Computed values

crystal & symmetry & method & volume [Å³ per atom] \\
\hline
NiP$_2$Se$_7$ & P$\bar{1}$ & r2SCAN+rVV10 & 25.6 \\
Au2RuMoO6 & C2 & r2SCAN & 14.9 \\